Calculated properties

Within r2SCAN+rVV10, Co_5 cluster on the bare TiN(111) surface with Ti as the outermost layer (before reaction with the surface) (remark: this method missed its lab check; the program warned about an electronic state; the slab's magnetism may be an artefact) is found to have an energy of the heaped or upright form less the flat-lying form of 1.55 eV. Within HSE06+D3(BJ)//r2SCAN+rVV10, a 2-atom Al cluster on Si(111), with one CH3 on each top Si atom (unreacted with the surface) (remark: the same calculation in r2SCAN+rVV10 missed its lab check) is found to have an energy of the heaped or upright form less the flat-lying form of 0.30 eV. In 5-mer on monolayer hexagonal BN (before reaction with the surface) was studied in r2SCAN+rVV10 (remark: this method missed its lab check), where its energy of the heaped or upright form less the flat-lying form equals 0.00 eV. Within GGA-PBEsol, Pt3 cluster on Ag(111) (before reaction with the surface) (remark: the same calculation in r2SCAN+rVV10 missed its lab check) is found to have an energy of the heaped or upright form less the flat-lying form of 1.26 eV. Au5 cluster on Mo(110) (before reaction with the surface) was studied in GGA-PBEsol (remark: the same calculation in r2SCAN+rVV10 missed its lab check), where its energy of the heaped or upright form less the flat-lying form equals 0.95 eV. the clean NiAl(110) surface with an adsorbed Ir_6 cluster (before reaction with the surface) was studied in r2SCAN+rVV10 (remark: this method missed its lab check; a larger cell may hold a lower, longer shape; rests on an intact structure that is metastable against reacting with the surface; the program warned about an electronic state), where its energy of the heaped or upright form less the flat-lying form equals 0.71 eV. Within r2SCAN+rVV10, Ta_4 cluster on the bare WC(0001) surface with W as the outermost layer (before reaction with the surface) (remark: this method missed its lab check) is found to have an energy of the heaped or upright form less the flat-lying form of 1.20 eV. Within GGA-PBEsol, Ir3 cluster on Rh(111) (before reaction with the surface) (remark: the same calculation in r2SCAN+rVV10 missed its lab check) is found to have an energy of the heaped or upright form less the flat-lying form of 1.30 eV. a cluster of 6 Ru atoms on the clean β-Si₃N₄(0001) surface (before reaction with the surface) was studied in rev-vdW-DF2 (remark: the same calculation in r2SCAN+rVV10 missed its lab check; the surface is metastable, as it has a lower form), where its energy of the heaped or upright form less the flat-lying form equals 0.65 eV. Within RPBE, the clean ZrN(100) surface with an adsorbed Ru_2 cluster (before reaction with the surface) (remark: the same calculation in r2SCAN+rVV10 missed its lab check; the program warned about an electronic state) is found to have an energy of the heaped or upright form less the flat-lying form of 1.68 eV. Within r2SCAN+rVV10, a 6-atom Cu cluster on α-cristobalite SiO2(101) with 4.9 F per nm² (unreacted with the surface) (remark: this method missed its lab check) is found to have an energy of the heaped or upright form less the flat-lying form of -0.11 eV. Within r2SCAN+rVV10, Ir5 cluster on Pt(111) (before reaction with the surface) (remark: this method missed its lab check; includes a change of the slab's own moment; the program warned about an electronic state) is found to have an energy of the heaped or upright form less the flat-lying form of 0.43 eV. Within rev-vdW-DF2, a 4-atom Mo cluster on hydroxylated monoclinic HfO2(-111), with 2.3 terminal OH and 2.3 bridging OH per nm² (unreacted with the surface) (remark: the same calculation in r2SCAN+rVV10 missed its lab check; rests on an intact structure that is metastable against reacting with the surface) is found to have an energy of the heaped or upright form less the flat-lying form of -0.15 eV. Within r2SCAN+rVV10, the clean TiC(100) surface with an adsorbed Ti_4 cluster (before reaction with the surface) (remark: this method missed its lab check; rests on an intact structure that is metastable against reacting with the surface) is found to have an energy of the heaped or upright form less the flat-lying form of 1.47 eV. Within GGA-PBEsol, a 4-atom Zn cluster on W(110) (unreacted with the surface) (remark: the same calculation in r2SCAN+rVV10 missed its lab check) is found to have an energy of the heaped or upright form less the flat-lying form of 1.14 eV. Within RPA@PBEsol//r2SCAN+rVV10, Ag_6/ML-WS₂ (ML = monolayer) (before reaction with the surface) (remark: the flat form isn't level; not checked against measurements; its convergence wasn't tested) is found to have an energy of the heaped or upright form less the flat-lying form of -0.15 eV. Within GGA-PBEsol, Ta6 cluster on Ru(0001) (before reaction with the surface) (remark: the same calculation in r2SCAN+rVV10 missed its lab check; a larger cell may hold a lower, longer shape) is found to have an energy of the heaped or upright form less the flat-lying form of 1.45 eV. Within r2SCAN+rVV10, the clean TaC(100) surface with an adsorbed Ru_6 cluster (before reaction with the surface) (remark: this method missed its lab check; a larger cell may hold a lower, longer shape) is found to have an energy of the heaped or upright form less the flat-lying form of 0.12 eV. Within GGA-PBEsol, a cluster of 6 Ti atoms on the clean β-Mo₂N(001) surface (before reaction with the surface) (remark: the same calculation in r2SCAN+rVV10 missed its lab check; rests on an intact structure that is metastable against reacting with the surface) is found to have an energy of the heaped or upright form less the flat-lying form of 0.93 eV. Within rev-vdW-DF2, Ni4 cluster on defective freestanding 1L-MoS₂, with 1 of every 16 top-face S atoms missing (before reaction with the surface) (remark: the same calculation in r2SCAN+rVV10 missed its lab check) is found to have an energy of the heaped or upright form less the flat-lying form of 0.13 eV. Within RPBE, a 4-atom Mo cluster on bare CoSi2(111), ending in a Si-Co-Si trilayer (unreacted with the surface) (remark: the same calculation in r2SCAN+rVV10 missed its lab check; the flat form isn't level) is found to have an energy of the heaped or upright form less the flat-lying form of 0.12 eV. Within r2SCAN+rVV10, Co_3/ML-MoSe₂ (ML = monolayer) (before reaction with the surface) (remark: this method missed its lab check; rests on an intact structure that is metastable against reacting with the surface; the flat form isn't level) is found to have an energy of the heaped or upright form less the flat-lying form of -0.09 eV. Within GGA-PBEsol, Au3 cluster on Cu(100) (before reaction with the surface) (remark: the same calculation in r2SCAN+rVV10 missed its lab check) is found to have an energy of the heaped or upright form less the flat-lying form of 1.24 eV. Within GGA-PBEsol, Au_3 cluster on the clean α-Al₂O₃(0001) surface (before reaction with the surface) (remark: the same calculation in r2SCAN+rVV10 missed its lab check; the flat form isn't level) is found to have an energy of the heaped or upright form less the flat-lying form of 0.29 eV. a 5-atom Al cluster on graphene (unreacted with the surface) was studied in rev-vdW-DF2 (remark: the same calculation in r2SCAN+rVV10 missed its lab check; a larger cell may hold a lower, longer shape), where its energy of the heaped or upright form less the flat-lying form equals -0.03 eV. Within RPBE, Cu_6 supported on bare W₂N(001) with the tetragonal β-Mo₂N structure (before reaction with the surface) (remark: the same calculation in r2SCAN+rVV10 missed its lab check; the surface is metastable, as it has a lower form; the flat form isn't level) is found to have an energy of the heaped or upright form less the flat-lying form of 2.22 eV. Within rev-vdW-DF2, the clean GaN(101̄0) surface with an adsorbed Cu_3 cluster (before reaction with the surface) (remark: the same calculation in r2SCAN+rVV10 missed its lab check) is found to have an energy of the heaped or upright form less the flat-lying form of 0.84 eV. Within RPBE, In4 cluster on Al(111) (before reaction with the surface) (remark: the same calculation in r2SCAN+rVV10 missed its lab check; a larger cell may hold a lower, longer shape) is found to have an energy of the heaped or upright form less the flat-lying form of 0.41 eV. ZnO(101̄0)-supported Ir_4 (clean surface, wurtzite phase) (before reaction with the surface) was studied in rev-vdW-DF2 (remark: the same calculation in r2SCAN+rVV10 missed its lab check; rests on an intact structure that is metastable against reacting with the surface; the flat form isn't level), where its energy of the heaped or upright form less the flat-lying form equals 0.24 eV. Within rev-vdW-DF2, the Al_3 cluster on a 1T-PtSe₂ monolayer (before reaction with the surface) (remark: the same calculation in r2SCAN+rVV10 missed its lab check; rests on an intact structure that is metastable against reacting with the surface; the flat form isn't level) is found to have an energy of the heaped or upright form less the flat-lying form of 0.03 eV. In_4/ML-WSe₂ (ML = monolayer) (before reaction with the surface) was studied in GGA-PBEsol (remark: the same calculation in r2SCAN+rVV10 missed its lab check), where its energy of the heaped or upright form less the flat-lying form equals 0.59 eV. Within GGA-PBEsol, In6 cluster on Ta(110) (before reaction with the surface) (remark: the same calculation in r2SCAN+rVV10 missed its lab check; a larger cell may hold a lower, longer shape) is found to have an energy of the heaped or upright form less the flat-lying form of 0.87 eV.